r2SCAN meta-GGA gives a neutral vacancy on the Ti sublattice (V_Ti) (site 3 of 3) in C3NTi3Zr (R3m) (pure-element reservoirs, 32-atom supercell) an E_form of 7.10 eV. DFT (PBEsol) gives a (100) slab of CdPb4S5 (Immm) (8.2-Å-thick slab) a surface energy γ of 0.39 J m⁻². DFT (PBEsol) gives a neutral Zr vacancy (site 2 of 5) in Zr12AgAl3 (P4/mmm) (32-atom cell) a density of states N(E) averaged over approximately E_F ± 0.4 eV of 0.934 states/eV per atom. BEEF-vdW gives FeCo4NiPd2 (Cm) a density of states N(E) averaged over approximately E_F ± 0.4 eV of 1.053 states/eV per atom, a spin polarisation near the Fermi level of -72.69 % and a maximum local spin moment of 2.840 μB. MACE-MPA-0 (machine-learned potential) gives AlLuNY2 (P4/mmm) an Y3AlN–Lu3AlN mixing energy (Pm-3m endmembers as reference) of 4.449 meV per atom. r2SCAN meta-GGA predicts that a (11-20) slab of Cu3Ni2Pt (P-6m2) (6.4-Å-thick slab) has a magnetic moment per atom of 0.24 μB per atom. HISS gives the (100) surface of Zn7Al (I4/mmm) (3.9 Å film) (remark: doubtful: it includes the strain energy of another functional's geometry) a surface energy γ of 1.00 J m⁻². PBEsol+DMFT predicts that C5OTi6 (C2/m) has a largest lasting magnetic moment of any d shell in the paramagnetic regime of 0.044 μB and a max. instantaneous d moment of 1.496 μB. OFR2 predicts that IrLi4O5 (I4/m) has a density of states N(E) averaged over approximately E_F ± 0.4 eV of 0.492 states/eV per atom. DFT (PBEsol) predicts that a (110) slab of Cl3FrTl (Fm-3m) (15.6-Å-thick slab) has an E_vac − E_VBM of 5.92 eV. DFT (PBEsol) predicts that a slab model of the (101) surface of Au5Co (film thickness ~11 Å, {331}-oriented with respect to the parent cubic axes, Ag in place of the outermost Au) has a magnetic moment per atom of 0.31 μB per atom. r2SCAN meta-GGA gives Ga5N3P2 (R3m) an a of 3.446 Å and a unit-cell edge length c of 42.70 Å. r2SCAN meta-GGA predicts that a neutral Ni vacancy (site 1 of 2) in Ni6CuGe (P-6m2) (24-atom cell, from the pure elements) (remark: doubtful: it includes the strain energy of another functional's geometry) has an E_form of 1.07 eV. MACE-MPA-0 (machine-learned potential) predicts that ordered CaZn0.5Cd0.5As0.25P0.75 (Pm) has an isotropic shear modulus μ (Hill approximation) of 22.91 GPa, a Young's modulus (Voigt–Reuss–Hill average) of 59.36 GPa, a largest normal-mode wavenumber at the simulation cell's Brillouin-zone center of 241.3 cm⁻¹, a Ca2ZnCdP2–Ca2ZnCdAs2 mixing energy (P2/m endmembers as reference) of -0.416 meV per atom, a Poisson's ratio (Hill) of 0.296 and a speed of sound (longitudinal, polycrystalline) of 4.443 km s⁻¹. v2-sregTM gives AgAuPdSc (I-4m2) a density of states N(E) averaged over approximately E_F ± 0.2 eV of 0.410 states/eV per atom and a Fermi-surface average of v_F of 4.927 10⁵ m/s. optB86b-vdW gives a sheet of Pt3PdSe8 (R-3m) (2 layers) an E_vac − E_VBM of 5.38 eV. WC predicts that a (100) slab of CaCl3Rb (P4/mbm) (11.1-Å-thick slab) has a computed direct band gap of 5.107 eV. DFT (PBEsol) predicts that the (100) surface of HoRu2Si2 (I4/mmm) (4.1 Å film) has a ⟨d_NN⟩ of 2.459 Å, a z_max − z_min of the slab's atomic positions of 2.212 Å and a smallest interatomic separation of 2.334 Å. BLYP gives a (100) slab of N2OZr2 (C2/m) (15.6-Å-thick slab) an EA of 2.26 eV. r2SCAN meta-GGA predicts that GdSeO3Cl (Pnma) has a maximum local spin moment of 6.914 μB. HSE06 hybrid DFT predicts that a (110) slab of AgPt5 (P4/mmm) (9.8-Å-thick slab) has a WF of 5.48 eV. DFT (PBEsol) gives Al3As5Ga3P (R3) a computed band gap of 0.83 eV. r2SCAN meta-GGA predicts that a neutral Au-on-Al antisite (Au_Al) in Al3Au2CuHf3 (P31m) (27-site supercell) has an average outward relaxation of the first-neighbor shell around the defect of 0.011 Å and a maximum host-atom displacement of 0.122 Å. r2SCAN+SOC predicts that the (100) surface of SrMg2Ag4 (I4/mmm) (3.6 Å film) has a computed band gap of 0.00 eV. DFT (PBEsol) predicts that a slab model of the (001) surface of Tm (thickness ≈ 8 Å, Y substituted for the outermost Tm) (remark: doubtful) has a density of states N(E) averaged over approximately E_F ± 0.2 eV of 3.986 states/eV per atom and a spin polarisation near the Fermi level of -51.78 %. PET-MAD-S 1.6 (machine-learned potential) gives a neutral vacancy on the Sn sublattice (V_Sn) (11-fold site) in Au3Ca2Sn2 (C2/m) (pure-element reservoirs, 42-atom supercell) an E_form of 1.91 eV. HSE06 hybrid DFT predicts that Cd substituting for Zr in ZrTe (P-6m2) (1 in 18) has a density of states N(E) averaged over approximately E_F ± 0.4 eV of 0.222 states/eV per atom. r2SCAN+SOC predicts that a (110) slab of Au2CuSc3 (P4/mmm) (9.4-Å-thick slab) has a density of states N(E) averaged over approximately E_F ± 0.2 eV of 0.823 states/eV per atom. HSE06 hybrid DFT predicts that a (100) slab of BiCdClS2 (C2/m) (12.7-Å-thick slab) has a computed band gap of 1.56 eV. PET-MAD-S 1.6 (machine-learned potential) gives ordered BeSn0.5Si0.5SbAs (P1) a V/N of 23.2 Å³ per atom. r2SCAN meta-GGA predicts that MgTe3Zn2 (Cmc21) has a V/N of 30.3 Å³ per atom. PET-OMAD-S (machine-learned potential) predicts that a neutral Pb vacancy (site 2 of 4) in Pb8SSe7 (Pmmm) (32-atom cell, from the pure elements) has an E_form of 1.73 eV.